DFT results

C (Fd-3m), substitutional yttrium atom, charge 0, spin 1/2, about Cs symmetry, nucleus: C with 3 C at 1.46 to 1.50 Å and 1 Y at 1.94 Å, with the most spin, mean of 2 alike / HSE06 / isotropic ¹³C hyperfine coupling constant: 51.4 MHz / axial component b of the carbon-13 hyperfine tensor (A∥ = a + 2b): 41.4 MHz / ∫(ρ↑ − ρ↓) dV over the atom's Voronoi cell: 0.319 electrons / net s-electron spin within the atom's projector augmented-wave sphere: 0.014 electrons / p contribution to the site's PAW-sphere spin magnetisation: 0.221 electrons
4H-SiC (P6₃mc), nitrogen interstitial defect paired with a titanium-on-silicon substitution, 4H polytype, charge 0, spin 1/2, on the quasi-cubic site of Si, about Cs symmetry, nucleus: C with 4 Si at 1.85 to 1.90 Å, 2.56 Å from the atom with the most spin, mean of 2 alike / r²SCAN on HSE06 geometries (remark: in a test radical the isotropic part was over 25% off the all-electron value) / isotropic ¹³C hyperfine coupling constant: 21.0 MHz / axial component b of the carbon-13 hyperfine tensor (A∥ = a + 2b): 3.93 MHz